Calculated properties

| formula | case | theory | remark | bond dissociation energy at 0 K [eV] |
|---|---|---|---|---|
| gas-phase dissociation Mo(tBu)Cl5 → MoCl5 + tBu | - | ωB97M-V//ωB97X-D3(BJ) | not checked against measurements; the neutral has a lower form | 0.07 |
| the gas-phase dissociation SiH3(iPr-amd) → SiH2(iPr-amd) + H | iPr-amd: N,N'-diisopropylacetamidinato | r2SCAN-D4//ωB97X-D3(BJ) | not checked against measurements | 3.56 |
| unimolecular decomposition of SiHF2I(g) to SiHF2(g) and I(g) | - | PBE0-D3(BJ)//ωB97X-D3(BJ) | not checked against measurements | 3.31 |
| unimolecular decomposition of TaF4Cl(g) to TaF3Cl(g) and F(g) | - | ωB97M-V//ωB97X-D3(BJ) | not checked against measurements | 5.84 |
| gas-phase dissociation WF5(OSiMe3) → WF4(OSiMe3) + F | - | r2SCAN-D4//ωB97X-D3(BJ) | not checked against measurements | 5.41 |
| unimolecular decomposition of IrOBr(g) to IrBr(g) and O(g) | - | PBE0-D3(BJ)//ωB97X-D3(BJ) | not checked against measurements | 4.97 |
| gas-phase RhH(PF3) fragmentation yielding RhH and PF3 | - | r2SCAN-D4//ωB97X-D3(BJ) | not checked against measurements | 2.27 |
| the gas-phase dissociation IrCl2(OH) → IrCl2 + OH | - | CCSD(T)//ωB97X-D3(BJ) | not checked against measurements; a ground state's spin is unsure | 2.61 |
| gas-phase dissociation TiCpMe3 → TiMe3 + Cp | - | ωB97M-V//ωB97X-D3(BJ) | not checked against measurements | 3.66 |
| unimolecular decomposition of RuF2(CO)2(g) to RuF(CO)2(g) and F(g) | - | r2SCAN-D4//ωB97X-D3(BJ) | not checked against measurements; a ground state's spin is unsure | 3.47 |
| unimolecular decomposition of RuCl3(g) to RuCl2(g) and Cl(g) | - | r2SCAN-D4//ωB97X-D3(BJ) | not checked against measurements | 2.79 |
| the gas-phase dissociation SiCl2Br2 → SiCl2Br + Br | - | ωB97M-V//ωB97X-D3(BJ) | not checked against measurements | 3.85 |
| gas-phase dissociation GaMe2(NiPr2) → GaMe(NiPr2) + CH3 | - | ωB97M-V//ωB97X-D3(BJ) | not checked against measurements | 3.30 |
| unimolecular decomposition of Si(CF3)Cl3(g) to Si(CF3)Cl2(g) and Cl(g) | - | B2GP-PLYP-D3(BJ)//ωB97X-D3(BJ) | not checked against measurements | 4.67 |
| unimolecular decomposition of BH2(g) to BH(g) and H(g) | - | r2SCAN-D4//ωB97X-D3(BJ) | not checked against measurements | 3.92 |
| unimolecular decomposition of SiHBr2I(g) to SiHBr2(g) and I(g) | - | B2GP-PLYP-D3(BJ)//ωB97X-D3(BJ) | not checked against measurements | 3.04 |
| the gas-phase dissociation FeI2(CO)4 → FeI2(CO)3 + CO | - | B2GP-PLYP-D3(BJ)//ωB97X-D3(BJ) | not checked against measurements; a ground state's spin is unsure | 1.56 |
| the gas-phase dissociation AsH2(OiPr) → AsH(OiPr) + H | - | B2GP-PLYP-D3(BJ)//ωB97X-D3(BJ) | not checked against measurements | 2.84 |
| the gas-phase dissociation MeNHNH2 → CH3NHNH + H | parent molecule: methylhydrazine | B2GP-PLYP-D3(BJ)//ωB97X-D3(BJ) | not checked against measurements | 3.31 |
| gas-phase dissociation ZrCp2Cl → ZrCpCl + Cp | - | B2GP-PLYP-D3(BJ)//ωB97X-D3(BJ) | not checked against measurements | 4.69 |
| the gas-phase dissociation HfCl2(OEt) → HfCl2 + OEt | - | r2SCAN-D4//ωB97X-D3(BJ) | not checked against measurements; a structure keeps a stray imaginary mode | 5.30 |
| unimolecular decomposition of GeHBr3(g) to GeHBr2(g) and Br(g) | - | PBE0-D3(BJ)//ωB97X-D3(BJ) | not checked against measurements | 3.25 |
| gas-phase LiCl homolysis to Li and Cl | - | PBE0-D3(BJ)//ωB97X-D3(BJ) | not checked against measurements | 4.62 |
| the gas-phase dissociation SOF3 → SOF2 + F | - | CCSD(T)//ωB97X-D3(BJ) | not checked against measurements | 0.84 |
| unimolecular decomposition of ScFCl2(g) to ScFCl(g) and Cl(g) | - | ωB97M-V//ωB97X-D3(BJ) | not checked against measurements | 5.18 |
| gas-phase Rh(CO)2(NO) fragmentation yielding Rh(CO)(NO) and CO | - | PBE0-D3(BJ)//ωB97X-D3(BJ) | not checked against measurements | 1.24 |
| the gas-phase dissociation MnH(CO)2 → MnH(CO) + CO | - | ωB97M-V//ωB97X-D3(BJ) | not checked against measurements; a ground state's spin is unsure | 0.61 |
| gas-phase dissociation SiH3(CH2SiMe3) → SiH3 + CH2SiMe3 | - | PBE0-D3(BJ)//ωB97X-D3(BJ) | not checked against measurements | 3.63 |
| gas-phase dissociation BH2(tBu) → BH2 + tBu | - | PBE0-D3(BJ)//ωB97X-D3(BJ) | not checked against measurements | 3.88 |
| gas-phase ZrO(OH)2 fragmentation yielding ZrO(OH) and OH | - | r2SCAN-D4//ωB97X-D3(BJ) | not checked against measurements | 5.09 |
| gas-phase dissociation BCl2(OSiMe3) → BCl2 + OSiMe3 | - | r2SCAN-D4//ωB97X-D3(BJ) | not checked against measurements | 6.14 |
| the gas-phase dissociation H2S2 → SH + SH | parent molecule: disulfane | B2GP-PLYP-D3(BJ)//ωB97X-D3(BJ) | not checked against measurements | 2.56 |